GGA-PBEsol gives TeSe₅ (P1) a formation energy of 0.00 eV/atom.